First-principles data

InAlGa2As3Sb [Cm, monoclinic] | PBEsol | mean atomic volume 25.4 A^3/atom
RhNa2 [Fm-3m, cubic] | PBEsol | volumetric mass density 3.251 g/cm³ | mean nearest-neighbor separation 2.912 angstrom | a 6.725 angstrom | ⟨d⟩ from the Na site to its 4 NNs 2.912 angstrom